{"formula": "native cobalt oxide, modelled as wurtzite CoO(0001) with 5.7 bridging OH/nm²", "case": "(cyclopentadienyl)trimethoxohafnium adsorbed, 1.40 nm² supercell", "xc": "r²SCAN+rVV10", "remark": "includes a rearrangement of the surface", "closest approach of the molecule's Hf to any surface O atom [angstrom]": 1.92, "closest approach of the molecule's O to any surface Co atom [angstrom]": 2.01, "largest Hf-O bond stretch on adsorption [%]": 17, "q_Bader of the adsorbed molecule [e]": -0.11}
{"formula": "amorphous SiO2 with a methylated surface, used as a model of SiOCH, having 2.8 Si-CH3 and 1.4 OH per square nanometer", "case": "trichloro(cyclopentadienyl)hafnium adsorbed, 1.45 nm² supercell", "xc": "r²SCAN+rVV10", "remark": "one patch of a glass that a learned potential made; the slab may have a lower form", "closest approach of the molecule's Hf to any surface O atom [angstrom]": 2.35, "closest approach of the molecule's Cl to any surface H atom [angstrom]": 2.12, "largest Hf-Cl bond stretch on adsorption [%]": 5, "q_Bader of the adsorbed molecule [e]": 0.00}